Relaxed structures from a DFT study of atomic H adsorbed on Al-terminated RuAl(100) precovered with 11.2 CO per nm²

They can include metastable forms and reference structures, such as a clean host or a free molecule. Learned potentials proposed many of the starting structures, and made any amorphous part.

A slab (Al48C12HO12Ru36), relaxed in rev-vdW-DF2 with the first 48 atoms held:
109
Lattice="10.7907 0 0 -4.1503 9.9606 0 0 0 25" pbc="T T F"
Al 0 0 6
Al 4.15 0.83 6
Al 8.3 1.66 6
Al 1.66 2.49 6
Al 5.81 3.32 6
Al -0.83 4.15 6
Al 3.32 4.98 6
Al 7.471 5.81 6
Al 0.83 6.64 6
Al 4.98 7.471 6
Al -1.66 8.3 6
Al 2.49 9.131 6
Ru 2.075 0.415 7.496
Ru 6.225 1.245 7.496
Ru -0.415 2.075 7.496
Ru 3.735 2.905 7.496
Ru 7.886 3.735 7.496
Ru 1.245 4.565 7.496
Ru 5.395 5.395 7.496
Ru -1.245 6.225 7.496
Ru 2.905 7.056 7.496
Ru 7.055 7.886 7.496
Ru 0.415 8.716 7.496
Ru 4.565 9.546 7.496
Al 0 0 8.993
Al 4.15 0.83 8.993
Al 8.3 1.66 8.993
Al 1.66 2.49 8.993
Al 5.81 3.32 8.993
Al -0.83 4.15 8.993
Al 3.32 4.98 8.993
Al 7.471 5.81 8.993
Al 0.83 6.64 8.993
Al 4.98 7.471 8.993
Al -1.66 8.3 8.993
Al 2.49 9.131 8.993
Ru 2.075 0.415 10.489
Ru 6.225 1.245 10.489
Ru -0.415 2.075 10.489
Ru 3.735 2.905 10.489
Ru 7.886 3.735 10.489
Ru 1.245 4.565 10.489
Ru 5.395 5.395 10.489
Ru -1.245 6.225 10.489
Ru 2.905 7.056 10.489
Ru 7.055 7.886 10.489
Ru 0.415 8.716 10.489
Ru 4.565 9.546 10.489
Al 4.153 0.831 11.978
Al 8.3 1.658 11.978
Al 1.661 2.495 11.975
Al 5.811 3.317 11.978
Al -0.831 4.159 11.984
Al 3.316 4.978 11.975
Al 7.481 5.811 11.984
Al 0.822 6.638 11.984
Al 4.987 7.472 11.975
Al -1.657 8.291 11.984
Al 2.492 9.132 11.978
Al 6.642 9.954 11.975
Ru 2.075 0.426 13.493
Ru 6.228 1.244 13.503
Ru -0.41 2.062 13.493
Ru 3.735 2.906 13.502
Ru 7.885 3.729 13.508
Ru 1.249 4.563 13.508
Ru 5.386 5.392 13.493
Ru 2.92 7.057 13.493
Ru 7.056 7.885 13.508
Ru 0.421 8.719 13.508
Ru 4.571 9.542 13.502
Ru -1.242 6.224 13.599
Al -0.815 4.086 14.848
Al 7.411 5.796 14.849
Al 0.895 6.652 14.848
Al -1.67 8.362 14.849
Al 4.153 0.836 14.851
Al 8.303 1.652 14.851
Al 1.664 2.491 14.854
Al 5.806 3.316 14.851
Al 3.321 4.977 14.854
Al 4.984 7.471 14.855
Al 2.499 9.132 14.851
Al -4.149 9.957 14.855
H -1.238 6.222 15.275
C 4.168 0.824 16.863
C 8.323 1.647 16.863
C 1.681 2.48 16.866
C 5.826 3.309 16.863
C -0.81 4.14 16.869
C 3.343 4.973 16.866
C 7.486 5.8 16.869
C 0.851 6.63 16.869
C 4.999 7.462 16.866
C -1.641 8.293 16.869
C 2.513 9.121 16.863
C -4.129 9.954 16.866
O 4.184 0.816 18.015
O 8.327 1.645 18.015
O 1.695 2.48 18.018
O 5.841 3.299 18.015
O -0.792 4.094 18.019
O 3.352 4.963 18.018
O 7.453 5.788 18.02
O 0.902 6.633 18.019
O 5.01 7.464 18.018
O -1.641 8.329 18.02
O 2.518 9.12 18.015
O -4.123 9.946 18.018

A slab (Al48C12HO12Ru36), relaxed in rev-vdW-DF2 with the first 48 atoms held:
109
Lattice="10.7907 0 0 -4.1503 9.9606 0 0 0 25" pbc="T T F"
Al 0 0 6
Al 4.15 0.83 6
Al 8.3 1.66 6
Al 1.66 2.49 6
Al 5.81 3.32 6
Al -0.83 4.15 6
Al 3.32 4.98 6
Al 7.471 5.81 6
Al 0.83 6.64 6
Al 4.98 7.471 6
Al -1.66 8.3 6
Al 2.49 9.131 6
Ru 2.075 0.415 7.496
Ru 6.225 1.245 7.496
Ru -0.415 2.075 7.496
Ru 3.735 2.905 7.496
Ru 7.886 3.735 7.496
Ru 1.245 4.565 7.496
Ru 5.395 5.395 7.496
Ru -1.245 6.225 7.496
Ru 2.905 7.056 7.496
Ru 7.055 7.886 7.496
Ru 0.415 8.716 7.496
Ru 4.565 9.546 7.496
Al 0 0 8.993
Al 4.15 0.83 8.993
Al 8.3 1.66 8.993
Al 1.66 2.49 8.993
Al 5.81 3.32 8.993
Al -0.83 4.15 8.993
Al 3.32 4.98 8.993
Al 7.471 5.81 8.993
Al 0.83 6.64 8.993
Al 4.98 7.471 8.993
Al -1.66 8.3 8.993
Al 2.49 9.131 8.993
Ru 2.075 0.415 10.489
Ru 6.225 1.245 10.489
Ru -0.415 2.075 10.489
Ru 3.735 2.905 10.489
Ru 7.886 3.735 10.489
Ru 1.245 4.565 10.489
Ru 5.395 5.395 10.489
Ru -1.245 6.225 10.489
Ru 2.905 7.056 10.489
Ru 7.055 7.886 10.489
Ru 0.415 8.716 10.489
Ru 4.565 9.546 10.489
Al 5.762 3.318 11.948
Al 4.149 0.851 11.962
Al 8.312 1.643 11.959
Al 1.657 2.506 11.99
Al -0.809 4.153 11.973
Al 3.31 4.987 12
Al 7.478 5.83 11.955
Al 0.846 6.626 11.994
Al 4.968 7.47 11.982
Al -1.655 8.287 11.956
Al 2.501 9.119 11.976
Al 6.641 9.957 11.968
Ru 7.814 3.725 13.401
Ru 2.089 0.385 13.468
Ru 6.223 1.269 13.482
Ru -0.401 2.072 13.505
Ru 3.706 2.912 13.532
Ru 5.418 5.395 13.493
Ru -1.231 6.227 13.507
Ru 7.076 7.878 13.487
Ru 0.417 8.748 13.463
Ru 4.573 9.549 13.498
Ru 2.896 7.034 13.637
Ru 1.221 4.565 13.972
Al 4.169 0.821 14.844
Al 8.294 1.663 14.83
Al -1.101 4.088 14.758
Al 7.475 5.81 14.838
Al 5.057 7.491 14.839
Al -1.67 8.313 14.848
Al 2.487 9.215 14.827
Al 6.644 9.943 14.839
Al 1.709 2.276 14.911
Al 5.812 3.308 14.851
Al 3.513 4.946 14.932
Al 0.733 6.865 14.917
H 2.922 7.049 15.313
C 0.902 4.529 15.787
C 4.349 0.62 16.836
C 8.525 2.141 16.773
C 7.802 5.536 16.808
C 5.173 7.277 16.845
C -1.853 8.373 16.848
C 2.891 9.326 16.803
C 6.418 9.934 16.832
C 1.81 2.095 16.933
C 5.829 3.264 16.86
O 0.503 4.46 16.919
C 0.835 7.159 16.937
C 3.425 4.947 16.957
O 8.692 2.355 17.894
O 7.998 5.426 17.938
O 3.077 9.457 17.934
O 4.432 0.528 17.982
O 5.837 3.226 18.012
O 5.323 7.214 17.986
O -1.941 8.392 17.997
O 6.291 9.941 17.977
O 1.875 1.948 18.07
O 3.416 4.882 18.105
O 0.817 7.361 18.067

A slab (Al48C12HO12Ru36), relaxed in rev-vdW-DF2 with the first 48 atoms held:
109
Lattice="10.7907 0 0 -4.1503 9.9606 0 0 0 25" pbc="T T F"
Al 0 0 6
Al 4.15 0.83 6
Al 8.3 1.66 6
Al 1.66 2.49 6
Al 5.81 3.32 6
Al -0.83 4.15 6
Al 3.32 4.98 6
Al 7.471 5.81 6
Al 0.83 6.64 6
Al 4.98 7.471 6
Al -1.66 8.3 6
Al 2.49 9.131 6
Ru 2.075 0.415 7.496
Ru 6.225 1.245 7.496
Ru -0.415 2.075 7.496
Ru 3.735 2.905 7.496
Ru 7.886 3.735 7.496
Ru 1.245 4.565 7.496
Ru 5.395 5.395 7.496
Ru -1.245 6.225 7.496
Ru 2.905 7.056 7.496
Ru 7.055 7.886 7.496
Ru 0.415 8.716 7.496
Ru 4.565 9.546 7.496
Al 0 0 8.993
Al 4.15 0.83 8.993
Al 8.3 1.66 8.993
Al 1.66 2.49 8.993
Al 5.81 3.32 8.993
Al -0.83 4.15 8.993
Al 3.32 4.98 8.993
Al 7.471 5.81 8.993
Al 0.83 6.64 8.993
Al 4.98 7.471 8.993
Al -1.66 8.3 8.993
Al 2.49 9.131 8.993
Ru 2.075 0.415 10.489
Ru 6.225 1.245 10.489
Ru -0.415 2.075 10.489
Ru 3.735 2.905 10.489
Ru 7.886 3.735 10.489
Ru 1.245 4.565 10.489
Ru 5.395 5.395 10.489
Ru -1.245 6.225 10.489
Ru 2.905 7.056 10.489
Ru 7.055 7.886 10.489
Ru 0.415 8.716 10.489
Ru 4.565 9.546 10.489
Al 5.762 3.317 11.949
Al 4.148 0.851 11.962
Al 8.312 1.643 11.96
Al 1.656 2.506 11.991
Al -0.809 4.153 11.973
Al 3.309 4.986 11.999
Al 7.478 5.829 11.955
Al 0.845 6.626 11.994
Al 4.968 7.47 11.981
Al -1.655 8.287 11.956
Al 2.501 9.12 11.976
Al 6.64 9.957 11.968
Ru 7.813 3.725 13.402
Ru 2.088 0.385 13.469
Ru 6.222 1.268 13.482
Ru -0.402 2.072 13.506
Ru 3.705 2.912 13.532
Ru 5.417 5.395 13.493
Ru -1.232 6.227 13.506
Ru 7.076 7.878 13.487
Ru 0.416 8.748 13.463
Ru 4.573 9.548 13.498
Ru 2.895 7.033 13.636
Ru 1.22 4.565 13.967
Al 4.168 0.821 14.845
Al 8.293 1.662 14.829
Al -1.102 4.087 14.759
Al 7.474 5.81 14.838
Al 5.056 7.491 14.838
Al -1.671 8.312 14.848
Al 2.486 9.213 14.827
Al 6.644 9.944 14.839
Al 1.71 2.277 14.911
Al 5.81 3.307 14.851
Al 3.511 4.945 14.932
Al 0.733 6.864 14.916
H 2.921 7.049 15.311
C 0.893 4.527 15.781
C 4.35 0.608 16.835
C 8.494 2.125 16.779
C 7.805 5.524 16.805
C 5.188 7.277 16.843
C -1.86 8.364 16.847
C 2.889 9.307 16.805
C 6.425 9.947 16.833
C 1.826 2.108 16.934
C 5.802 3.275 16.86
O 0.477 4.452 16.907
C 0.828 7.151 16.936
C 3.406 4.971 16.957
O 8.643 2.333 17.904
O 8.002 5.408 17.935
O 3.075 9.428 17.937
O 4.434 0.511 17.981
O 5.798 3.242 18.012
O 5.348 7.214 17.983
O -1.952 8.376 17.996
O 6.301 9.959 17.979
O 1.897 1.966 18.071
O 3.389 4.92 18.105
O 0.806 7.348 18.067

A slab (Al48C12HO12Ru36), relaxed in rev-vdW-DF2 with the first 48 atoms held:
109
Lattice="10.7907 0 0 -4.1503 9.9606 0 0 0 25" pbc="T T F"
Al 0 0 6
Al 4.15 0.83 6
Al 8.3 1.66 6
Al 1.66 2.49 6
Al 5.81 3.32 6
Al -0.83 4.15 6
Al 3.32 4.98 6
Al 7.471 5.81 6
Al 0.83 6.64 6
Al 4.98 7.471 6
Al -1.66 8.3 6
Al 2.49 9.131 6
Ru 2.075 0.415 7.496
Ru 6.225 1.245 7.496
Ru -0.415 2.075 7.496
Ru 3.735 2.905 7.496
Ru 7.886 3.735 7.496
Ru 1.245 4.565 7.496
Ru 5.395 5.395 7.496
Ru -1.245 6.225 7.496
Ru 2.905 7.056 7.496
Ru 7.055 7.886 7.496
Ru 0.415 8.716 7.496
Ru 4.565 9.546 7.496
Al 0 0 8.993
Al 4.15 0.83 8.993
Al 8.3 1.66 8.993
Al 1.66 2.49 8.993
Al 5.81 3.32 8.993
Al -0.83 4.15 8.993
Al 3.32 4.98 8.993
Al 7.471 5.81 8.993
Al 0.83 6.64 8.993
Al 4.98 7.471 8.993
Al -1.66 8.3 8.993
Al 2.49 9.131 8.993
Ru 2.075 0.415 10.489
Ru 6.225 1.245 10.489
Ru -0.415 2.075 10.489
Ru 3.735 2.905 10.489
Ru 7.886 3.735 10.489
Ru 1.245 4.565 10.489
Ru 5.395 5.395 10.489
Ru -1.245 6.225 10.489
Ru 2.905 7.056 10.489
Ru 7.055 7.886 10.489
Ru 0.415 8.716 10.489
Ru 4.565 9.546 10.489
Al 10.785 0.004 11.981
Al 4.15 0.83 11.965
Al 8.305 1.657 11.981
Al 1.656 2.505 11.984
Al 5.814 3.318 11.975
Al -0.816 4.153 11.984
Al 3.32 4.98 11.986
Al 7.47 5.811 11.965
Al 0.829 6.641 11.986
Al 4.965 7.469 11.984
Al -1.665 8.304 11.975
Al 2.493 9.117 11.984
Ru 2.072 0.423 13.496
Ru 6.226 1.238 13.496
Ru -0.409 2.086 13.51
Ru 3.742 2.886 13.493
Ru 7.892 3.737 13.496
Ru 5.416 5.396 13.493
Ru -1.268 6.226 13.493
Ru 7.046 7.885 13.496
Ru 0.406 8.736 13.493
Ru 4.557 9.536 13.51
Ru 1.258 4.587 13.576
Ru 2.89 7.035 13.576
H 2.074 5.811 14.579
Al 10.786 0.003 14.847
Al 8.303 1.658 14.847
Al 5.848 3.295 14.843
Al -1.7 8.327 14.843
Al 4.149 0.831 14.856
Al 1.666 2.478 14.865
Al -0.845 4.153 14.865
Al 3.523 4.845 14.919
Al 7.469 5.811 14.856
Al 0.624 6.778 14.919
Al 4.993 7.469 14.865
Al 2.482 9.143 14.865
C 10.785 0.003 16.862
C 4.146 0.831 16.869
C 8.285 1.669 16.862
C 1.666 2.485 16.878
C 5.798 3.327 16.856
C -0.844 4.158 16.878
C 3.3 4.994 16.904
C 7.467 5.812 16.869
C 0.829 6.64 16.906
C 4.987 7.466 16.878
C -1.669 8.305 16.857
C 2.477 9.139 16.878
O 10.779 0.007 18.013
O 4.144 0.832 18.021
O 8.283 1.671 18.013
O 1.652 2.491 18.03
O 5.785 3.335 18.008
O -0.837 4.15 18.03
O 7.465 5.812 18.021
O 4.976 7.476 18.03
O -1.665 8.302 18.009
O 2.487 9.136 18.03
O 3.292 4.999 18.056
O 0.829 6.64 18.058

A slab (Al48C12HO12Ru36), relaxed in rev-vdW-DF2 with the first 48 atoms held:
109
Lattice="10.7907 0 0 -4.1503 9.9606 0 0 0 25" pbc="T T F"
Al 0 0 6
Al 4.15 0.83 6
Al 8.3 1.66 6
Al 1.66 2.49 6
Al 5.81 3.32 6
Al -0.83 4.15 6
Al 3.32 4.98 6
Al 7.471 5.81 6
Al 0.83 6.64 6
Al 4.98 7.471 6
Al -1.66 8.3 6
Al 2.49 9.131 6
Ru 2.075 0.415 7.496
Ru 6.225 1.245 7.496
Ru -0.415 2.075 7.496
Ru 3.735 2.905 7.496
Ru 7.886 3.735 7.496
Ru 1.245 4.565 7.496
Ru 5.395 5.395 7.496
Ru -1.245 6.225 7.496
Ru 2.905 7.056 7.496
Ru 7.055 7.886 7.496
Ru 0.415 8.716 7.496
Ru 4.565 9.546 7.496
Al 0 0 8.993
Al 4.15 0.83 8.993
Al 8.3 1.66 8.993
Al 1.66 2.49 8.993
Al 5.81 3.32 8.993
Al -0.83 4.15 8.993
Al 3.32 4.98 8.993
Al 7.471 5.81 8.993
Al 0.83 6.64 8.993
Al 4.98 7.471 8.993
Al -1.66 8.3 8.993
Al 2.49 9.131 8.993
Ru 2.075 0.415 10.489
Ru 6.225 1.245 10.489
Ru -0.415 2.075 10.489
Ru 3.735 2.905 10.489
Ru 7.886 3.735 10.489
Ru 1.245 4.565 10.489
Ru 5.395 5.395 10.489
Ru -1.245 6.225 10.489
Ru 2.905 7.056 10.489
Ru 7.055 7.886 10.489
Ru 0.415 8.716 10.489
Ru 4.565 9.546 10.489
Al 0.018 0.007 11.965
Al 4.143 0.848 12.008
Al 8.27 1.668 11.961
Al 1.68 2.494 12.007
Al 5.79 3.306 11.999
Al -0.803 4.158 11.974
Al 3.318 4.947 12.007
Al 7.472 5.807 11.967
Al 0.816 6.61 11.966
Al 4.988 7.463 11.959
Al -1.652 8.312 11.974
Al 2.474 9.164 11.959
Ru 2.887 7.082 13.422
Ru 4.553 9.565 13.447
Ru -0.452 2.066 13.46
Ru 7.91 3.745 13.47
Ru 5.389 5.375 13.497
Ru -1.24 6.222 13.498
Ru 7.067 7.89 13.457
Ru 0.428 8.688 13.48
Ru 2.083 0.43 13.554
Ru 6.201 1.261 13.554
Ru 1.268 4.547 13.561
Ru 3.717 2.917 14.033
Al 8.311 1.653 14.844
Al 7.467 5.834 14.828
Al 0.83 6.643 14.848
Al 4.99 7.505 14.762
Al -1.665 8.28 14.842
Al 2.525 9.108 14.835
Al 6.612 9.936 14.823
Al 4.194 0.624 14.931
Al 1.411 2.43 14.938
Al 6.015 3.377 14.925
Al -0.844 4.161 14.852
Al 3.31 5.248 14.966
C 3.647 2.989 15.865
H 4.55 7.018 16.477
C 8.509 1.599 16.841
C -1.066 4.342 16.847
C 3.884 5.926 16.836
C 7.178 6.128 16.8
C 2.891 8.956 16.819
C 6.392 9.462 16.772
C 1.085 2.245 16.948
C 0.905 6.672 16.866
C -1.667 8.265 16.856
C 4.416 0.465 16.952
C 6.228 3.396 16.951
O 3.58 3.031 17.053
O 6.99 6.281 17.925
O 6.261 9.211 17.888
O 8.604 1.569 17.99
O -1.181 4.446 17.988
O 3.858 5.763 18.009
O 0.92 6.662 18.015
O -1.68 8.252 18.007
O 3.072 8.884 17.953
O 4.57 0.319 18.079
O 0.83 2.126 18.06
O 6.395 3.431 18.085
